DFT results

diffusion of Si along the coincidence interface between Al(111) and Ti-terminated TiN(111), 13:12 coincidence cell, rotation angle 16.1°, TiN strained by -1.7% and -1.7% by RPBE (remark: the same calculation in r2SCAN missed its lab check; an idealized interface; may depend on the cell's width) -> activation energy difference relative to bulk diffusion, along the easiest direction 0.21 eV, Qgb,min − Q_bulk + E_seg -0.29 eV
V diffusion along the Σ7 (21-30)[0001] symmetric tilt grain boundary in hcp Ru by DFT-r2SCAN (remark: this method missed its lab check; may depend on the cell's width) -> activation energy difference relative to bulk diffusion, along the easiest direction -2.74 eV, Qgb,min − Q_bulk + E_seg -3.22 eV
Cl diffusion along the Σ5 (001) twist GB in fcc Ir by RPBE (remark: the same calculation in r2SCAN missed its lab check; may depend on the cell's width) -> activation energy difference relative to bulk diffusion, along the easiest direction -0.73 eV, Qgb,min − Q_bulk + E_seg -2.78 eV
S diffusion along the coincidence interface of Ir(111) with bcc Ta(110), 6:5 interface supercell, azimuthal rotation 19.5°, misfit strain of 0.8% and -1.3% taken up by Ta by RPBE (remark: the same calculation in r2SCAN missed its lab check; an idealized interface; metastable, as the host can rebuild around the defect; may depend on the cell's width; the defect probably lies lower away from the interface) -> activation energy difference relative to bulk diffusion, along the easiest direction -2.11 eV, Qgb,min − Q_bulk + E_seg -3.49 eV
Mn diffusion along the coherent interface of Cu(111) with two sheets of h-BN, 1:1 coincidence cell, rotation angle 0°, BN strained by 0.7% and 0.7% by RPBE+D4 (remark: the same calculation in r2SCAN missed its lab check; an idealized interface; the saddle lies below the minimum in this method, so it's no true barrier) -> activation energy difference relative to bulk diffusion, along the easiest direction -1.05 eV, Qgb,min − Q_bulk + E_seg -1.19 eV